Calculated properties

We ran r2SCAN on LiSrYMg3N4 (Pc) and found that its magnetization M is 0.0 Bohr magnetons per atom.
When Y2CrO6 (P21/m) is calculated with r2SCAN, the bulk elastic modulus is 75 GPa.
When Rb8K8Na7InAl8F48 (Fm-3m) is calculated with r2SCAN, the magnetization M is 0.0 Bohr magnetons per atom.
We ran r2SCAN on Hf2NiGe2PS (P4/nmm) and found that its ΔHf is -1.0 eV atom⁻¹.
When the H_i defect in Ca6Ni16Si7 (R3m) is calculated with r2SCAN, the binding energy of a single interstitial H atom is 0.39 eV, the excess volume of the cell with one added H atom over the pristine cell is 2.6 Å3 and the H-induced change in net cell magnetic moment (one atom added) is 0.00 μB.
We ran r2SCAN on Mo24Se31 (P-1) and found that its ΔHf is -0.6 eV atom⁻¹.
We ran the study of doping limits (r²SCAN, against HSE06's band edges) on Y2ScInN4 (P2/c) and found that its Fermi-level limit for hole doping, measured upward from the top of the valence band is 0.41 eV, its upper limit of the Fermi level under n-type doping, measured down from the CBM is -0.15 eV and its larger of the n-type and p-type doping limits is 0.41 eV.
We ran r2SCAN on the (201) surface plane of Zr4N5 (C2/m) (remark: on (201), C next to Zr, H to N and Zr) and found that its kinetic barrier to dissociative adsorption of CH4 gas with the r2SCAN meta-GGA is 1.12 eV, its r2SCAN E_act for CH4_ads dissociation is 1.31 eV and its r2SCAN TS energy for CH4 dissociation relative to the gas-phase molecule and clean surface is 1.12 eV.